## GaAlNAs (P3m1), (11-20) surface, 5.4 Å film
PBEsol results
VBM depth below vacuum: 5.09 eV

## Bi2SeTe2 (R3m)
PBE+D3(BJ) results
lattice parameter a: 4.302 Å
lattice constant c: 29.46 Å
ρ_calc: 7.935 g cm⁻³
avg. NN distance r_NN: 3.019 Å
average layer-to-layer distance: 9.819 Å
experimental value: Bi2SeTe2 (kawazulite, R-3m): density = 8.08 g/cm³ (calculated from X-ray cell)

## Ba2O4Sn, (001)-oriented film, roughly 13 angstroms thick
HSE06 results
E_vac − E_CBM: 1.07 eV

## fluorite-type Al2Pt (Fm-3m, cubic)
PBE results
density of states within about 0.4 eV of the Fermi energy: 0.391 states/eV per atom

## K2SnCl6 (P21/c), Cs substituting for K, 1 in 8
r2SCAN+D3(BJ) results
theoretical largest energy gap near the Fermi level: 3.278 eV
theoretical energy of the lowest unoccupied state relative to the highest occupied state: 3.278 eV

## (0001) α-Co surface, 10.1 Å thin film
PBEsol results
theoretical band gap E_g: 0.00 eV
experimental value: bulk Co (P63/mmc): band gap = 0 eV (a metal, no gap)

## (0 1 0) Al2CoNi2Ti surface (Amm2, orthorhombic), 8.1 Å thin film
PET-OMat-S (machine-learned potential) results
surface energy σ: 1.68 J m-2

## cubic BSb
r²SCAN results
ΔH_f: 0.32 eV per atom

## In2Sb2SeTe5, atomically thin sheet
HSE06 results
remark: doubtful
E_vac − E_CBM: 4.32 eV

## (0 1 0) AlGaSb2 surface (Pmc21, orthorhombic), 7.6 Å thin film
PBE results
VBM depth below vacuum: 4.72 eV

## GaInZr4 (P-6m2, hexagonal)
MACE-MPA-0 (machine-learned potential) results
V/N: 21.2 Å³/atom

## B5LaP (P4mm, tetragonal)
PBE results
ΔH_f: -0.17 eV per atom

## (11-20) Ga2PSb surface (R3m, rhombohedral), 4.1 Å thin film
PBE results
VBM depth below vacuum: 5.19 eV

## (1 1 0) rock-salt NTi surface, 10.4 Å thin film
PET-OMat-S (machine-learned potential) results
surface energy σ: 2.67 J m-2

## Fe6PdPt (P4/mmm, tetragonal), Pb at the Pt position, 1 out of 4
PET-OMat-S (machine-learned potential) results
substitution energy: 2.25 eV

## B2 CoFe (Pm-3m, cubic)
PBE results
remark: doubtful
density of states within about 0.4 eV of the Fermi energy: 0.789 states/eV per atom
spin polarisation near the Fermi level: -59.58 %